Tl3HoI6 (thallium holmium iodide) (space group C2, no. 5) by HSE06 (remark: 4f levels left out) => calculated minimum direct band gap 3.47 eV
Y2ZrInC (yttrium zirconium indium carbide) (space group P4/mmm, no. 123) by r2SCAN => real part of the dielectric function at 633 nm 13, imaginary part of the relative permittivity at 633 nm 23
Na2BaMn(PO4)2 (space group P-3m1, no. 164) by r2SCAN+U => O 2p electron count per atom (filled states) 5.2, occupied O 2p band center relative to the valence band maximum -3.46 eV
Ag2Pb2NpO6 (silver lead neptunium oxide) (space group C2/m, no. 12) by r2SCAN+U => size of the spin moment per neptunium atom with spin-orbit interaction included 0.81 Bohr magnetons, total spin magnetization with SOC 0.93 μB per formula unit